Calculated properties

| Formula | Case | Theory | Ionization potential [eV] |
|---|---|---|---|
| Y<sub>2</sub>O<sub>3</sub> | slab model of the (001) surface, roughly 13 Å in thickness, outermost Y sites occupied by Sc | DFT-LDA | 5.72 |